| compound | space group | theory | result |
|---|---|---|---|
| In2Ga5P7 | R3m | r2SCAN | a 3.942 angstrom; c-axis length 67.92 angstrom; theoretical density 4.332 g/cm3; average nearest-neighbor distance 2.389 angstrom |
| TaRh2 | Cmcm, #63 | r2SCAN | a 3.808 angstrom; b 12.05 angstrom; c-axis length 3.937 angstrom; theoretical density 14.22 g/cm3; average nearest-neighbor distance 2.674 angstrom |